ωB97X-D3(BJ) run on transition state of the gas-phase protolysis Ir(hfac)(CO)2 + HI → IrI(CO)2 + Hhfac, singlet path, step 1 of 2; Hhfac: hexafluoroacetylacetone (enol), hfac: hexafluoroacetylacetonate finished: d(Ir–O) for the bond broken by the reaction = 2.06 Å, bond order (Mayer) of the Ir–O bond broken on going from reactants to products = 0.75, d(H–I) for the bond broken by the reaction = 1.88 Å, bond order (Mayer) of the H–I bond broken on going from reactants to products = 0.55, iridium–iodine distance for the bond that the reaction forms = 2.93 Å, Ir-I MBO (bond formed on reaction) = 0.43
ωB97X-D3(BJ) run on product complex of the gas-phase ligand exchange Ir(acac)3 + AlH3 → IrH(acac)2 + AlH2(acac), singlet; acac: acetylacetonate finished: d(Ir–O) for the bond broken by the reaction = 3.72 Å, bond order (Mayer) of the Ir–O bond broken on going from reactants to products = 0.00, d(Al–H) for the bond broken by the reaction = 4.01 Å, bond order (Mayer) of the Al–H bond broken on going from reactants to products = 0.00, iridium–hydrogen distance for the bond that the reaction forms = 1.61 Å, Ir-H MBO (bond formed on reaction) = 0.90
ωB97X-D3(BJ) run on transition state of the gas-phase silylation Ir(hfac)(CO)2 + Si2H6 → Ir(SiH3)(CO)2 + SiH3OC(CF3)(CHC(CF3)(O)), singlet path, step 1 of 2; hfac: hexafluoroacetylacetonate finished: d(Ir–O) for the bond broken by the reaction = 2.08 Å, bond order (Mayer) of the Ir–O bond broken on going from reactants to products = 0.74, length of the silicon–silicon bond that breaks during the reaction = 2.45 Å, Mayer bond order of the Si-Si bond cleaved in the reaction = 0.85, iridium–silicon distance for the bond that the reaction forms = 2.63 Å, Ir-Si MBO (bond formed on reaction) = 0.33